Computed values

Calculations on the reaction Ru(PhEt)(chd)* → Ru(chd)* + PhEt* on Ru(0001) precovered with 3.8 NH per nm² (1.59 nm² cell, PhEt: ethylbenzene, chd: 1,3-cyclohexadiene) with r2SCAN+rVV10//rev-vdW-DF2 (remark: the same calculation in rev-vdW-DF2 missed its lab check on clean surfaces' barriers; any barrier to entering the layer is left out) yield an E$_{TS}$ − E(gas-phase reactant) of -0.52 eV.

With rev-vdW-DF2, we obtain for the dissociation of adsorbed H$_2$O$_2$ into adsorbed OOH and H on O-precovered Mo(110) (10.7 O atoms per nm²) (1.12 nm² surface supercell) (remark: this method missed its lab check on clean surfaces' barriers; the layer has a lower arrangement that the search missed; any barrier to entering the layer is left out; only an estimate, as no saddle converged) an E$_{TS}$ − E(gas-phase reactant) of -0.03 eV.

Calculations on the dissociation of adsorbed H$_2$O into adsorbed OH and H on Rh(211) with 1.7 preadsorbed Cp ligands per nm² (1.78 nm² surface supercell) with optB88-vdW//rev-vdW-DF2 (remark: the same calculation in rev-vdW-DF2 missed its lab check on clean surfaces' barriers; the search may have missed a lower arrangement of the layer; any barrier to entering the layer is left out) yield an E$_{TS}$ − E(gas-phase reactant) of 0.08 eV.

Calculations on the reaction Ir(C2H4)2(acac)* → Ir(CH3C(O)CC(CH3)O)(C2H4)2* + H* on Ir(211) precovered with 6.6 CH3 per nm² (1.82 nm² cell, acac: acetylacetonate) with RPBE//rev-vdW-DF2 (remark: the barrier may be far too high, as the path may not begin at the reactant's lowest pose; DFT didn't follow the whole path) yield an E$_{TS}$ − E(gas-phase reactant) of 4.56 eV.